Calculated properties

According to AM05, the neutral point defect V_B (site 1 of 3) in orthorhombic Ti3WMo2B4 (Amm2) (30-site supercell, all Δμ = 0 relative to the elemental phases) (remark: doubtful: it includes the strain energy of another functional's geometry) has a formation energy of 3.0 eV.
At the DFT-LDA level, tetragonal Y2RuNi (P4/mmm) shows a density of states within about 0.4 eV of the Fermi level of 0.487 states/eV per atom.
At the GGA-PBEsol level, orthorhombic ordered LaPtSi0.5Ge1.5 (Amm2) shows a density of states within about 0.4 eV of the Fermi level of 0.385 states/eV per atom and an energy of mixing from LaPtSi2 and LaPtGe2 in the Cmcm structure of 25.27 meV/atom.
According to vdW-DF3-opt1, the point defect Hf_Ta in rhombohedral TaNbCo3Cu (R3m) (1-in-4 replacement) (remark: doubtful: it includes the strain energy of another functional's geometry) has a substitution energy of -0.5 eV.
At the HSE06@PBE level, an isolated sheet of hexagonal AlSe (P6_3mc) (layer count 2) shows an ionization potential of 6.0 eV.
According to GGA-PBEsol, Zn substituting for Al in Hf4AlGe7 (C2) (1 in 4) has a substitution energy of 0.4 eV.
At the PET-MAD-S 1.6 (machine-learned potential) level, cubic LuPo (1 1 0) (Fm-3m) (slab thickness = 10.9 Å) shows a surface energy of 0.6 J/m2.
At the MACE-MPA-0 (machine-learned potential) level, orthorhombic VCo5 (Cmmm) (remark: without LO-TO splitting) shows a highest zone-center phonon of 246 cm-1.
At the MACE-MPA-0 (machine-learned potential) level, cubic ordered Cs0.25Li0.75NbS3 (Im-3) shows a formation energy of -0.8 eV/atom.
At the r²SCAN level, InAlPAs (Pmm2) shows a volume of 24 Å³/atom.
At the mTASK level, trigonal BeCdSSe (P3m1) shows a calculated smallest direct gap of 2.809 eV.
According to Stillinger-Weber (force field), monoclinic Cd2ZnSeSTe (Cm) has a bulk modulus of 60 GPa.
According to HSE, Pb substituting for Ni in ilmenite NiTiO3 (R-3) (1 in 8) (remark: not the ground state) has a substitution energy of 2.8 eV.
According to r²SCAN, a neutral W vacancy in LuWO4Cl (P-1) (28-atom cell) has a net spin moment of the cell of 4 μB and a largest spin moment on one atom of 0.907 μB.
According to PET-OMat-S (machine-learned potential), tetragonal ordered CoGa0.8Al0.2 (P4/mmm) (remark: without LO-TO splitting) has a highest zone-center phonon of 347 cm-1.
At the r²SCAN level, a (110) film of ScAu (about 14 Å thick, with Ti for the outermost Sc) shows a density of states within about 0.2 eV of the Fermi level of 0.754 states/eV per atom, a spin polarisation near the Fermi level of 28.02 % and a largest spin moment on one atom of 1.488 μB.
In the lab, TiO2 (anatase, I41/amd) shows a mean surface energy of 0.7 J/m². At the r²SCAN level, the (101) surface of anatase TiO2 (I41/amd) (7.0 Å film) shows a surface energy of 0.6 J/m2.
As measured, As2SSe2 (amorphous) has a refractive index of 2.7 (at 1550 nm). According to PBE0, monoclinic As2SSe2 (C2/m) has an onset of strong absorption (10 per μm) of 1.826 eV, a reflectance at 589 nm of 53.51 %, a refractive index at 589 nm of 6.242, an extinction coefficient at 589 nm of 1.120, a refractive index at 193 nm of 0.517 and an extinction coefficient at 193 nm of 2.512.
At the HSE level, triclinic LuGaB2O5N (P1) (distant pair) shows a lattice constant a of 4.763 Å, a lattice constant b of 4.746 Å, a lattice constant c of 10.68 Å and a shortest distance between the two N atoms of 5.185 Å.
According to r²SCAN, the (100) surface of AuAg4In (C2/m) (8.7 Å film) has a mean distance to the nearest neighbour of 2.836 Å, a distance between the film's outermost nuclei of 7.041 Å and a shortest distance between two atoms of 2.815 Å.
According to HSE, monoclinic Cu2ZrTeS2 (C2/m) has a calculated band gap of 0.7 eV.
At the DFT-LDA level, an isolated sheet of monoclinic ordered MoSe0.5S1.5 (Pm) (1-layer slab) (remark: doubtful) shows an electron affinity of 4.5 eV.
According to r²SCAN, a neutral O interstitial in Ba2PdCuP2 (P-6m2) (24-atom cell, from the pure elements) has a formation energy of -3.1 eV.
At the GGA-PBEsol level, the (001) surface of Ta2WMo8 (C2/m) (6.8 Å film) shows a density of states within about 0.2 eV of the Fermi level of 1.081 states/eV per atom.